{"formula": "solid Cu(hfac)2", "case": "molecular crystal, space group P-1, 1 formula unit per primitive cell", "xc": "rev-vdW-DF2", "remark": "this method missed its lab check on differences between like compounds; probably too high, as the crystal has no thermal expansion or disorder; a very soft mode may overstate the entropy and pressure", "solid-to-vapor entropy change at 1 bar and 298 K [J/(mol K)]": 270}
{"formula": "fcc nickel", "case": "point defect N_i, in the lowest form on its migration path", "xc": "GGA-PBEsol", "local magnetic moment on the solute atom [μB]": 0.0, "change in total magnetic moment due to the defect [μB]": -3.2}
{"formula": "Pt(111)/w-Al0.67Sc0.33N(0001)/Pt(111) capacitor in short circuit", "case": "8 cation planes thick, ordered alloy with zigzag chains of the rarer cation, at -1% biaxial strain, fcc Pt strained to fit the film, abrupt single-domain model", "xc": "LDA on r2SCAN+rVV10 geometries", "remark": "the same calculation in r2SCAN+rVV10 missed its lab check; includes any change in the interface's bonding", "switching-induced shift of the electron injection barrier (P away from minus toward the electrode) [eV]": -0.32}
{"formula": "amorphous Ga-Zn oxide (Ga:Zn = 1:5)", "case": "Ga atom (bonded to 4 O; 3.57 Å from the defect) at interstitial H (charge -1; as a hydroxyl; nearest metals Zn at 2.5 Å, Zn at 2.6 Å, Zn at 2.7 Å, Zn at 3.0 Å and Zn at 3.0 Å)", "xc": "LAK on r2SCAN geometries", "remark": "such values missed their lab check; a learned potential made the glass; it may ionize in a larger cell; metals trap two of the electrons, and in HSE06 such forms are almost never as stable as charge +1", "⁷¹Ga quadrupolar coupling constant C_Q [MHz]": -12.1}
{"formula": "C substituting for one Ni atom at a depth of 0.7 Å in Si-terminated NiSi2(111)", "case": "C relaxes off the site", "xc": "rev-vdW-DF2", "remark": "this method missed its lab check on pure metals", "substitution energy with C referenced to gas-phase CH4 minus 2 H2 and Ni to ferromagnetic bulk Ni [eV]": 4.77}
{"formula": "gas-phase reaction SbMe2(hmds) → SbMe2 + hmds", "case": "hmds: bis(trimethylsilyl)amido", "xc": "a collision-limit estimate on ωB97M(2)//PBE0-D3(BJ)", "remark": "not checked against measurements", "common logarithm of an upper bound on the high-pressure-limit rate constant in s⁻¹ at 200 °C": -11.7, "common logarithm of an upper bound on the high-pressure-limit rate constant in s⁻¹ at 300 °C": -6.1, "common logarithm of an upper bound on the high-pressure-limit rate constant in s⁻¹ at 400 °C": -2.1}
{"formula": "cubic NaPd3O4", "sg": "Pm-3n, No. 223", "case": "r2SCAN structure", "xc": "PBEsol + Boltzmann transport with a constant mean free path", "remark": "the same calculation in r2SCAN missed its lab check", "ordinary RH at 295 K (low-field limit, negative if electron-like) [×10⁻¹⁰ m³/C]": -0.016}
{"formula": "gas-phase ion-pair formation e⁻ + nPrCHO → CH3CH2CH2CO⁺ + H⁻ + e⁻", "case": "parent molecule: butanal", "xc": "CCSD(T)//ωB97X-D3(BJ)", "remark": "not checked against measurements", "0 K thermochemical threshold energy [eV]": 9.67}
{"formula": "3-hexyne adsorbed on Ru(0001), with a full layer of H in fcc hollows", "case": "coverage 0.99 per nm², intact", "xc": "rev-vdW-DF2", "remark": "at best metastable, as a reacted form is lower in r2SCAN+rVV10; a bond of the surface opens", "min. d(C–Ru), adsorbate C to surface Ru [Å]": 2.08}
{"formula": "the gas-phase dissociation ZnEt2(NHMe2)⁻ (in loosely held pieces) → ZnEt(NHMe2) + C2H5⁻", "xc": "ωB97M-V//ωB97X-D3(BJ)", "remark": "not checked against measurements; the ion is at best metastable; a dipole-bound anion wouldn't show in this basis", "energy change on dissociation at 0 K [eV]": 2.46}
{"formula": "5-layer stack of MoS2 in AbA BaB CbC BaB AbA stacking", "case": "sites lettered from the bottom, anions in capitals", "xc": "HSE06-D3(BJ) on r2SCAN+rVV10 geometries", "remark": "not checked against measurements", "potential step (top vacuum minus bottom vacuum) [mV]": 0.0, "2D electric polarization along the upward surface normal [pC/m]": 0.000}
{"formula": "4H-SiC(11-20), otherwise H-terminated", "case": "reaction C2H5* → H* + C2H4(g) (β-hydride elimination; the group's β H atom goes to the Si atom that bore the alkyl) at two bonded surface atoms (Si-C2H5 and C-H), 1.07 nm² cell", "xc": "rev-vdW-DF2//r2SCAN+rVV10", "remark": "not checked against measurements", "activation barrier [eV]": 4.40, "reverse barrier from the adsorbed products [eV]": 3.21}
{"formula": "diamond-cubic germanium", "sg": "Fd-3m, No. 227", "case": "point defect Au_i, with the pure elements as reservoirs", "xc": "r2SCAN with HSE06 band edges", "remark": "an unsure finite-size correction; a lower state may be missing; not checked against measurements", "formation energy for EF in the middle of the band gap [eV]": 2.77, "stable charge state q at midgap EF [e]": 1}
{"formula": "the gas-phase dissociation HCOOMe → CH3OCO + H", "case": "parent molecule: methyl formate", "xc": "B2GP-PLYP-D3(BJ)//ωB97X-D3(BJ)", "remark": "not checked against measurements", "bond dissociation energy (BDE) at 0 K [eV]": 4.13}
{"formula": "hydroxylated anatase TiO2 (001) facet with 4.7 singly coordinated OH groups per nm²", "case": "surface Ti atom (bonded to 5 O, and to N of the adsorbate; 1.5 Å below the adsorbate-free surface's top heavy atom) beside intact adsorbed SiMe3(NMe2), coverage 0.78 per nm²", "xc": "HSE06 ΔSCF on r2SCAN+rVV10 geometries", "remark": "its lab check passed, but had no case like this; the real surface's full reconstruction is left out; its calibration, in a metal, may not carry over; at best metastable, as a reacted form is lower; less sure for a transition metal in a compound", "Ti 2p3/2 binding energy (referenced to the vacuum level of the adsorbate-free surface, calibrated to one measured line) [eV]": 463.60}
{"formula": "gaseous TeO3", "case": "name: tellurium trioxide", "xc": "binary-encounter-Bethe (BEB) theory on Hartree-Fock orbitals with an ωB97M-V threshold", "remark": "not checked against measurements", "electron collisional ionisation rate coefficient in a Maxwellian plasma with kT_e = 2 eV [m³/s]": 5.3e-17, "electron collisional ionisation rate coefficient in a Maxwellian plasma with kT_e = 3 eV [m³/s]": 6.6e-16, "electron collisional ionisation rate coefficient in a Maxwellian plasma with kT_e = 5 eV [m³/s]": 5.9e-15, "electron collisional ionisation rate coefficient in a Maxwellian plasma with kT_e = 10 eV [m³/s]": 3.9e-14}
{"formula": "gaseous GaBr3(OMe2)", "case": "name: tribromo(dimethyl ether)gallium", "xc": "ωB97M-V without VV10//ωB97X-D3(BJ)", "remark": "not checked against measurements", "rotationally averaged electronic polarisability in the static limit [Å^3]": 18.3}
{"formula": "the gas-phase dissociative electron attachment e⁻ + GaHF2 → GaF2⁻ + H", "xc": "ωB97M-V//ωB97X-D3(BJ)", "remark": "not checked against measurements", "0 K thermochemical threshold energy [eV]": 0.45}
{"formula": "Mg-Ta co-doped wurtzite AlN with 25% Mg and 12.5% Ta on the cation sites", "case": "(0001) film at +1% biaxial strain, one quasi-random Al30Mg12Ta6N48 cell, single domain", "xc": "DFT-LDA", "remark": "the same calculation in r2SCAN+rVV10 missed its lab check", "d33,f (clamped film, out-of-plane) [pm/V]": 14.77}
{"formula": "BCl3 on unpassivated GaAs(110)", "case": "coverage 0.74 per nm², intact", "xc": "rev-vdW-DF2//r2SCAN+rVV10", "remark": "the same calculation in r2SCAN+rVV10 missed its lab check", "Ead (negative values indicate attraction to the surface) [eV]": -0.96}
{"formula": "orthorhombic hafnium monosilicide (HfSi)", "sg": "Pnma, No. 62", "case": "(110) facet, outer planes as cut: Hf/Si/Si/Hf at depths of 0.0/0.4/0.7/1.2 Å, axes: 6.9 × 3.8 × 5.2 Å", "xc": "r2SCAN+rVV10//rev-vdW-DF2", "remark": "not checked against measurements", "work function Φ [eV]": 3.8}
{"formula": "OsO4 + HCHO → OsO2(HCOO)(OH) (addition, gas phase)", "xc": "ωB97X-D3(BJ)", "ΔS‡(298 K, 1 bar) relative to separated reactants on the singlet surface [J/(mol K)]": -140.0, "ZPVE term in the enthalpy barrier for the singlet channel with respect to infinitely separated reactants [kJ mol⁻¹]": -3.4}
{"formula": "pristine C54-TiSi2(001)", "case": "reaction HfCp2Cl2 → Hf(C5H5)Cl2* + C5H5* (with further changes of bonds; HfCp2Cl2 = dichlorobis(cyclopentadienyl)hafnium), 1.57 nm² cell, gas at 10 Pa", "xc": "transition-state theory on r2SCAN+rVV10", "remark": "this method missed its lab check on sticking probabilities; a higher saddle may lie on the way; other bonds change too; the adsorbed molecule has a nearly broken bond; the saddle may be that of another motion; the slab has a lower form", "log10 of net reaction events per site per second at 150 °C, disregarding competing reactions": 4.1, "log10 of net reaction events per site per second at 250 °C, disregarding competing reactions": 4.1, "log10 of net reaction events per site per second at 350 °C, disregarding competing reactions": 4.0, "log10 of net reaction events per site per second at 450 °C, disregarding competing reactions": 3.8}
{"formula": "gaseous Rh(C2H4)", "case": "name: (ethylene)rhodium", "xc": "ωB97X-D3(BJ)", "center–ligand internuclear distance R(Rh–C) [Å]": 2.064}